Si(SiH$_{3}$)$_{3}$-Cl + H2O (aqueous Si-Cl cleavage assisted by NH$_{3}$, cluster model of halogen-etched Si), 1 M etchant, 3 more waters treated explicitly, associative channel
functional: ωB97M-V/SMD//B3LYP-D4
remark: this method missed its lab check
E$_{elec}$(RC) rel. to isolated reactants: -38.7 kJ/mol
E$_{el}$(adduct intermediate) − E$_{el}$(separated reactants): -49.1 kJ/mol
electronic energy of the second transition state (Si–Cl bond breaking with 2 hydrogen transfers) with respect to the isolated reactants: -39.6 kJ/mol
ΔE$_{elec}$ of the product complex vs. separated reactants: -109.1 kJ/mol

solid In2(CH2SiMe3)4(OSiMe3)2 (CH2SiMe3 has SMILES C[Si](C)(C)[CH2-]), molecular crystal, space group P-1, 2 formula units per primitive cell
functional: rev-vdW-DF2
mass density: 1.303 g cm⁻³

gaseous Re(OH)⁺, cation of: hydroxorhenium
functional: ωB97M-V//ωB97X-D3(BJ)
ground-state multiplicity: 6

gaseous GaO2⁺, triplet, cation of: gallium dioxide
functional: PBE0-D3(BJ)//ωB97X-D3(BJ)
remark: the singlet is spin-contaminated, so the true gap is probably about twice this; a ground state's spin is unsure
relative electronic energy of the singlet (triplet = 0): 0.01 eV

4H-SiC (P63mc), Ti on Si's site, 4H polytype, charge -1, spin 1/2, on the quasi-cubic site of Si, about C1 symmetry, nucleus: Si with 4 C at 1.83 to 1.90 Å, 3.15 Å from the atom with the most spin
functional: HSE06
remark: not fully relaxed; sensitive to the k-mesh; the isotropic part lacks core polarization
smallest-magnitude principal value of the ²⁹Si hyperfine tensor: -19.7 MHz
²⁹Si principal hyperfine coupling constant (intermediate in magnitude): -20.2 MHz
²⁹Si HF tensor principal value A$_{ii}$ (largest in magnitude): -23.5 MHz

hydroxylated monoclinic ZrO2(-111), with 4.5 bridging OH per nm², reaction C4H9O2* + H2O → C4H10O2 + OH* at a full inhibitor layer of butanal (bound by butanal + H* → C4H9O*; 3.0 per nm²), 1.33 nm² cell
functional: optB88-vdW//r2SCAN+rVV10
remark: r2SCAN+rVV10 missed its lab check on layers' densities and losses
ΔE$_{rxn}$ (separated reactants → adsorbed products): -0.15 eV
energy of the separated products relative to the separated reactants: 1.47 eV
annealed-surface reaction energy, separated reactants to separated products: 1.27 eV
energy of desorption of the volatile product: 1.62 eV

gas-phase dissociative electron attachment e⁻ + ZnMe(OMe) → Zn(OMe) + CH3⁻
functional: r2SCAN-D4//ωB97X-D3(BJ)
remark: not checked against measurements
thermochemical threshold E$_{th}$(0 K): 3.12 eV

one Cu atom on free-standing monolayer 1H-MoS2 with two S vacancies, one in each face and as close as they can be
functional: rev-vdW-DF2 on r2SCAN+rVV10 geometries
remark: the same calculation in r2SCAN+rVV10 missed its lab check
adsorption energy at the most stable site, relative to the isolated atom (positive = bound): 2.69 eV
transition-state energy relative to the isolated atom, for passage through the sheet: 0.35 eV
energy of the most strongly bound site measured from the adatom state on the pristine sheet: -1.34 eV
ΔE$_{TS}$ for passing through the sheet (ref. adatom on pristine sheet): 1.71 eV

SiMe3Cl adsorbed on Si(100)-(2×1), with one F on each dimer atom, coverage 0.85 per nm², intact
functional: ωB97M-V//r2SCAN+rVV10
remark: not checked against measurements
E$_{ad}$ (negative values indicate attraction to the surface): -0.60 eV

gas-phase dissociation SiF3(dmae) → SiF3 + dmae, dmae: 2-dimethylaminoethoxo
functional: ωB97M-V//ωB97X-D3(BJ)
remark: not checked against measurements
energy required to break the bond at T = 0 K: 5.65 eV

abstraction reaction PtCl2(CO)2 + SiCl3 → PtCl(CO)2 + SiCl4 in the gas phase
functional: ωB97M-V//ωB97X-D3(BJ)
remark: this method missed its lab check on activation energies; strong spin-orbit coupling is left out
298 K activation enthalpy for the doublet channel measured from the separated-reactant asymptote: -57.4 kJ/mol

interstitial H in amorphous In-Zn oxide (In:Zn = 1:2), 156-atom sample no. 4, Fermi level at the conduction band minimum, against ½H2
functional: HSE06 (relaxed in HSE06)
remark: a learned potential made the glass; the activation energy is too high, to judge by measurements
E$_{form}$,min + E$_{mig}$ (long-range), charge +1: -0.03 eV

HF adsorbed on chlorinated m-HfO$_{2}$(-111) (2.3 nm⁻² terminal Cl, 6.9 nm⁻² bridging Cl), 0.76 intact molecules per nm²
functional: HSE06-D3//r2SCAN+rVV10
remark: not checked against measurements; at best metastable, as a reacted form is lower in r2SCAN+rVV10
E$_{ad}$ (negative values indicate attraction to the surface): -0.33 eV

Mg-substituted polar orthorhombic Hf$_{0.5}$Zr$_{0.5}$O$_{2}$ with Mg on 3.12% of cation sites and 1.56% of the O sites vacant to compensate it, film orientation (111), biaxial strain -3%, alloy model: one Zr$_{16}$Hf$_{15}$MgO$_{63}$ SQS, domain state: single, tensor axes: 1 = long axis, 3 = P direction from the fluorite reference
functional: r2SCAN+rVV10
remark: not checked against measurements
d33,f (clamped film, out-of-plane): -4.34 pm/V

α-quartz SiO$_{2}$, Ir in an interstitial position, charge +1, spin 1, about C2 symmetry, nucleus: Si with 4 O at 1.59 to 1.67 Å, 2.87 Å from the atom with the most spin, mean of 2 alike
functional: DD-PBE0 on HSE06 geometries
site spin magnetisation (Voronoi-cell integration): -0.001 electrons

Lu$_{5}$Au$_{2}$Te$_{2}$ (#64), structure optimized with r2SCAN, axes chosen so that a > c > b
functional: PBEsol + Boltzmann transport with a constant relaxation time
remark: the same calculation in r2SCAN missed its lab check on Hall coefficients for a constant mean free path; without dispersion, so weakly bound layers or chains may lie too far apart; so anisotropic that a polycrystal's value can lie far from the mean
weak-field ordinary Hall coefficient at 295 K with the magnetic field along the a axis: 8.70 ×10⁻¹⁰ m³/C
ordinary R$_{H}$ (B ∥ b, B → 0, 295 K): -4.39 ×10⁻¹⁰ m³/C
low-field ordinary R$_{H}$ (295 K, H ∥ c): 9.37 ×10⁻¹⁰ m³/C
ordinary ⟨R$_{H}$⟩ (295 K, B → 0, orientation average): 4.56 ×10⁻¹⁰ m³/C

interface between SiO$_{2}$ and Si(001), Si dangling bond (backed by three Si, a model of the Pb1 centre) near the interface, d = 0.7 Å into Si from interface 2, ε$_{F}$ at E$_{V}$ of Si, vs. H$_{2}$ molecules
functional: r²SCAN
remark: one site in one model; not checked against measurements
defect formation energy from the H-passivated site, charge state +1: 1.54 eV
defect formation energy from the H-passivated site, charge state 0: 1.16 eV
defect formation energy from the H-passivated site, charge state -1: 1.85 eV

gaseous AlH2(OH), name: dihydrido(hydroxo)aluminium
functional: ωB97X-D3(BJ)
center-to-ligand Al-H separation: 1.574 Å
r(Al-O): 1.699 Å
H–Al–H interatomic angle: 124 degrees
smallest H–Al–O valence angle: 116 degrees
θ$_{max}$(H–Al–O): 120 degrees

F_Rh defect 4.3 Å below the Rh(111) surface
functional: rev-vdW-DF2
Δz of F from the topmost clean-surface atoms (positive outward): -4.53 Å
deviation of the fluorine atom from the regular lattice position: 0.58 Å
closest fluorine–rhodium contact distance: 2.32 Å
Bader effective charge of F: -0.65 e
maximum host-atom displacement: 0.07 Å

amorphous HfO2 on amorphous Al2O3, Hf atom (bonded to 6 O at 1.91 to 2.27 Å; 2.2 Å into the amorphous HfO2 from the interface) in a stack
functional: HSE06 ΔSCF
remark: atoms' shifts narrowly missed their lab check; one small model of the interface; the frozen core made Hf's shifts 21% too large in test molecules
Hf 4f BE shift (reference: mean peak position inside the amorphous HfO$_{2}$ film): -0.05 eV

Te-substituted 3C-SiC (F-43m, 0.926% of the C sublattice, dopant concentration 4.5×10²⁰ cm⁻³), periodic neutral impurities, r2SCAN lattice of the undoped host, spin-orbit coupling neglected
functional: r²SCAN
remark: not checked against measurements
electron Fermi energy (E$_{F}$ − E$_{c}$) with the donors replaced by host atoms and their electrons compensated by jellium: 0.468 eV

TiSi2 (Fddd), In migration by the vacancy mechanism, on Si's site, paired with a vacancy of Si, axes a < b < c
functional: r²SCAN
QTAIM charge of In in the ground-state configuration: -0.07 e
μ(In) in the lowest-energy state: 0.0 Bohr magnetons
defect relaxation volume in the ground state: 9.5 Å^3
shortest In-Ti distance in the lowest-energy state: 2.64 Å
shortest In-Si distance in the lowest-energy state: 2.73 Å

gas-phase reaction Sn(tBu)(NMe2)3 + NH3 → Sn(tBu)(NH2)(NMe2)2 + HNMe2
functional: transition-state theory on PBE0-D3(BJ)
remark: not checked against measurements; the barrier from the reactants' complex may be much higher
decadic logarithm of the rate per molecule (s⁻¹) at T = 200 °C with 100 Pa of the co-reactant: -2.4
decadic logarithm of the rate per molecule (s⁻¹) at T = 300 °C with 100 Pa of the co-reactant: -1.6
decadic logarithm of the rate per molecule (s⁻¹) at T = 400 °C with 100 Pa of the co-reactant: -1.0

an isolated pair of neutral Al and Bi atoms, lowest electronic state found, spin-unrestricted
functional: scalar-relativistic r2SCAN
S² expectation value at an internuclear distance of 0.25 Å: 2.01
S² expectation value at an internuclear distance of 0.3 Å: 2.00
S² expectation value at an internuclear distance of 0.35 Å: 2.00
S² expectation value at an internuclear distance of 0.4 Å: 2.00
S² expectation value at an internuclear distance of 0.45 Å: 2.00
S² expectation value at an internuclear distance of 0.5 Å: 2.01

LuIrSi (#62), geometry optimized at the r²SCAN level, axis convention b < a < c
functional: LAK + Boltzmann transport with a constant mean free path
remark: not checked against measurements
transverse orbital magnetoresistance Δρ/ρ at Bλ = 100 T nm (averaged over three axes): 0.62 %
transverse orbital magnetoresistance Δρ/ρ at Bλ = 1000 T nm (averaged over three axes): 29 %
orbital Δρ/ρ (B ∥ I, three-axis average, Bℓ = 100 T nm): 0.32 %
orbital Δρ/ρ (B ∥ I, three-axis average, Bℓ = 1000 T nm): 9.7 %

a-Ta$_{2}$O$_{5}$ (4.7 OH/nm²), MoO2Cl2 adsorbed on a full inhibitor layer of trimethoxy(propyl)silane (bound by Si(nPr)(OMe)3 + H* → SiC5H13O2* + CH4O; 1.6 per nm²), less one molecule per cell,, lateral cell area: 1.27 nm²
functional: transition-state theory on optB88-vdW//r2SCAN+rVV10
remark: not checked against measurements; one patch of a glass that a learned potential made; the slab has a lower form; with estimated vibrations
Arrhenius E$_{des}$ for intact molecular desorption at 400 °C: 1.15 eV
base-10 logarithm of the rate constant for desorption of the intact molecule in s⁻¹ at 250 °C: 6.7
base-10 logarithm of the rate constant for desorption of the intact molecule in s⁻¹ at 400 °C: 9.2
base-10 logarithm of the rate constant for desorption of the intact molecule in s⁻¹ at 550 °C: 10.7

bare NiSi(010), in the setting Pnma, whose b is the shortest axis, C atom (bonded to 3 H and C; 3.6 Å above the adsorbate-free surface's top heavy atom) of intact adsorbed AlEt3, coverage 0.89 per nm²
functional: RPBE ΔSCF on r2SCAN+rVV10 geometries
remark: not checked against measurements; the thin slab distorts; the surface is metastable, as it has a lower form; at best metastable, as a reacted form is lower
core-level C 1s binding-energy shift (relative to C bonded to 3 H and C in gaseous AlEt3, after adding the adsorbate-free surface's work function): -1.52 eV

Al$_{3}$Sc (#221), isolated 1.18 nm thick (111) slab, 5 layers of atoms, upper face decorated with ordered oxygen adatoms (3.5 nm⁻²), J ∥ [1-21], T = 300 K
functional: r²SCAN
remark: not checked against measurements
conductance per unit width in the ballistic limit: 4.68 G₀/nm
ballistic conductance normalised to cross-sectional area: 0.307 ×10¹⁵ S/m²
specific ballistic conductance (G/A) divided by its bulk value: 0.546
conductivity normalised by its bulk value at the same constant τ: 0.257
ballistic conductance relative to the clean film along the same crystal direction: 0.905

aqueous cleavage of the Si-O bond of SiH-O at a corner of the cage Si4O6, whose other corners bear H (a cluster model of hydrogen silsesquioxane) by HF with H3O⁺, associative route in 1 M pre-associated etchant with 3 extra explicit solvent waters
functional: PBE0-D3(BJ)/SMD//B3LYP-D4
remark: this method missed its lab check; the change with temperature is unreliable
log10 of the reaction rate per bond in 1/s from the Eyring equation at 80 °C with the preassociated etchant complex at 1 M: 4.5

amorphous ternary oxide containing indium and gallium in a mole ratio of 1 to 5, O atom (bonded to 1 In and 2 Ga; 3.76 Å from the defect) at interstitial H (charge +1; as a hydroxyl; nearest metals Ga at 2.4 Å, Ga at 2.5 Å, In at 2.7 Å, Ga at 2.8 Å and Ga at 3.0 Å)
functional: HSE06 on r2SCAN geometries
remark: such values missed their lab check; a learned potential made the glass
oxygen-17 quadrupolar coupling C_Q: 4.19 MHz

InGaZnO$_{4}$ (#10), Al-for-Ga substitution neighboring an O interstitial, no cation disorder, lowest-energy defect geometry at each charge
functional: DD-r2SCAN
remark: the supercell may bias an open shell's anisotropy; not checked against measurements
dE_f/dε_∥ ((001) biaxial strain, tension positive, charge state +1, E$_{F}$ = E$_{VBM}$): 93 meV/%
strain coefficient of the formation energy for uniaxial stress along [100], tension positive, charge state q = +1, E$_{F}$ = VBM: 3 meV/%

amorphous In-Ga oxide (In:Ga = 3:1), O atom (bonded to 2 In and 1 Ga; to 3 In and 1 Ga without the defect; 2.63 Å from the defect) at an O vacancy holding one H (charge -1; as H on metal; the missing O was bonded to 2 In and 2 Ga; nearest metals Ga at 2.0 Å, In at 2.2 Å, In at 2.4 Å, Ga at 2.5 Å and Ga at 3.3 Å)
functional: r²SCAN
remark: not checked against measurements; a learned potential made the glass; it may ionize in a larger cell; metals trap two of the electrons, and in HSE06 such forms are almost never as stable as charge +1; includes a lasting rearrangement of the glass; without the cell's charged background, about 0.2 eV higher per unit of positive charge; with the core hole its sign may differ
initial-state contribution to the O 1s binding energy shift from the average over O atoms in the defect-free film: -0.07 eV
ΔE$_{B}$(O 1s, initial state) with respect to the same site in the defect-free cell: 0.27 eV